Simulation summary

According to a calculation of effective masses (r2SCAN on HSE06's structure, without spin-orbit coupling), Ba<sub>2</sub>HgWO<sub>6</sub> in Fm-3m has a r2SCAN-calculated average m<sub>h</sub>* of 0.64 m0, a conduction-band density of states effective mass of 0.75 m0, an electron effective mass in the lightest direction of 0.37 m0, an electron effective mass in the heaviest direction of 0.37 m0, an energy of the next band above the CBM at the same k-point, relative to the CBM of 0.41 eV and a hole DOS mass of 7.60 m0.
According to r2SCAN, Mg<sub>2</sub>AuZn<sub>3</sub> in P6<sub>3</sub>/mmc has a volumetric mass density of 7.42 g cm⁻³, an energy relative to the most stable decomposition products of -28 meV per atom, a cohesive energy E<sub>c</sub> of 2.19 eV atom⁻¹ and a total DOS at the Fermi energy of 0.25 per eV per atom.
According to r2SCAN+U, spinel ZFO has a net magnetization of 0.00 Bohr magnetons per atom.
According to derived from HSE06 and from the Bethe-Salpeter equation (on r2SCAN's bands), CsLiTeO<sub>3</sub> in R3m has a lowest singlet exciton energy (minimum HSE06 direct gap minus exciton binding energy) of 3.43 eV.